## ordered Mg0.75Cd0.25S [P-43m]
a fit to the RPA's screening (on r2SCAN's bands) results
range-separation parameter: 1.20 Å⁻¹

## BiGaO3 [Pcca]
a fit to the RPA's screening (on r2SCAN's bands) results
range-separation parameter: 1.34 Å⁻¹

## Cu2MgSiTe4 [I-42m]
a fit to the RPA's screening (on r2SCAN's bands) results
range-separation parameter: 1.17 Å⁻¹

## LiAlGeSe4 [I-4]
a fit to the RPA's screening (on r2SCAN's bands) results
range-separation parameter: 1.18 Å⁻¹

## Cs2TiTe3O12 [R-3m]
a fit to the RPA's screening (on r2SCAN's bands) results
range-separation parameter: 1.35 Å⁻¹

## Sr2CaWO6 [P21/c]
a fit to the RPA's screening (on r2SCAN's bands) results
range-separation parameter: 1.40 Å⁻¹

## HgSb2O6 [P-31m]
a fit to the RPA's screening (on r2SCAN's bands) results
range-separation parameter: 1.40 Å⁻¹

## SrSbF5 [Pbcm]
a fit to the RPA's screening (on r2SCAN's bands) results
range-separation parameter: 1.39 Å⁻¹